Simulation summary

| Crystal | Space group | Theory | Result |
|---|---|---|---|
| HfZrFe4 | F-43m | r2SCAN | unscreened plasma energy of free electrons 3.83 eV; lowest plasmon 17.76 eV; sunlight absorbed by an opaque piece 41 %; daylight through a 10 nm film 16 %; mean interband ε2 from 800 to 2500 nm 33 |
| AgPd3Sr4 | #25 | r2SCAN | formation energy -0.54 eV/atom |
| In2Mg3Ca4 | #164 | r2SCAN | interband ε2 (0.5 eV) 59; interband ε2 (0.75 eV) 50; interband ε2 (1 eV) 38; interband ε2 (1.25 eV) 27; interband ε2 (1.5 eV) 20; interband ε2 (2 eV) 13 |
| BaFe2Se4O12 | #13 | HSE06 | sizes of the largest moments within atomic spheres (Fe) 4.07 μB |
| C12H12Cl4N2O2U | #2 | r2SCAN+rVV10 | field gradient Vzz (O) 0.23 ×10²¹ V/m²; field gradient's asymmetry (O) 0.09; quadrupole coupling size (O) 0.142 MHz; highest NQR line (O) 0.043 MHz |
| YO | #164 | r2SCAN+rVV10 shifted to the HSE06 gap | refractive index at 589 nm (across c) 2.67; refractive index at 589 nm (along c) 2.84 |
| Nb2AgPS10 | #15 | r2SCAN+rVV10 | mean electron effective mass 1.40 m_e |
| Ti2Pd9Au | P4/mmm | r2SCAN | reflectance (450 nm) 63 %; reflectance (550 nm) 65 %; reflectance (633 nm) 66 %; reflectance (650 nm) 66 % |
| CuLaCaTe3 | #63 | r2SCAN+rVV10 | distance to the next valence band 0.00 eV |
| Y5Pd2Al4 | Pbam | r2SCAN | elastic constant (C11) 111 GPa; elastic constant (C12) 53.7 GPa; elastic constant (C13) 56.3 GPa; elastic constant (C22) 136 GPa; elastic constant (C23) 54.6 GPa; elastic constant (C33) 108 GPa |
| Y5Si2Se2 | Cmce | r2SCAN | field gradient Vzz (Si) 2.86 ×10²¹ V/m²; field gradient's asymmetry (Si) 0.23; field gradient Vzz (Se) 1.37 ×10²¹ V/m²; field gradient's asymmetry (Se) 0.10 |
| Sr3SiH2 | #63 | r2SCAN+rVV10 | volume 24.9 Å³/atom |
| Co4MnTi3 | #166 | r2SCAN | site moments (Mn) 3.52 μB |
| C13H12BrF3O2 | #4 | HSE06 | calculated band gap 4.11 eV |
| Ti2VIr2CuAl2 | P-4m2 | r2SCAN | volume 14.2 Å³/atom |
| Sc3Y2S6 | #12 | r2SCAN | plasma frequency 4.17 eV; rms Fermi velocity 5.68 ×10⁵ m/s; resistivity times mean free path 16.7 ×10⁻¹⁶ Ω m²; lowest plasma frequency 3.80 eV; highest plasma frequency 4.52 eV; resistivity times mean free path along best axis 14.3 ×10⁻¹⁶ Ω m² |
| ZrAgSn | P63mc | r2SCAN | unscreened plasma energy of free electrons 2.86 eV; least unscreened plasma energy over polarisations 1.81 eV; lowest plasmon 13.83 eV; sunlight absorbed by an opaque piece 48 %; daylight through a 10 nm film 25 %; width of hyperbolic range 0.00 eV |
| Rb3Y3TiS8 | R-3m | r2SCAN+rVV10 | mean Bader charge (Rb) 0.81 e; mean Bader charge (Y) 2.03 e; mean Bader charge (Ti) 1.93 e; mean Bader charge (S) -1.31 e |
| MnZr8 | #139 | r2SCAN | field gradient Vzz (Mn) -0.35 ×10²¹ V/m²; field gradient's asymmetry (Mn) 0.00; quadrupole coupling size (Mn) 2.82 MHz; highest NQR line (Mn) 0.847 MHz |
| Ni5SrP2 | #71 | r2SCAN | hydrostatic bulk modulus 119 GPa |
| Tl2Ca3F8 | C2/m | r2SCAN+rVV10 | electron mass (along c) 0.79 m_e; electron mass (along b) 1.4 m_e; electron mass (normal to the bc plane) 2.1 m_e |
| Ce5Ta2O12 | C2/m | r2SCAN+U shifted to the HSE06 gap | refractive index at 589 nm (at 3° from b) 0.82; refractive index at 589 nm (at 12° from c) 2.10; refractive index at 589 nm (at 30° from a) 2.18 |
| ZrY2K2Se6 | #12 | HSE06 | calculated band gap 2.20 eV |
| Al3CrV12 | #47 | r2SCAN | magnetisation 0.22 T; spin polarisation at Fermi level -10 % |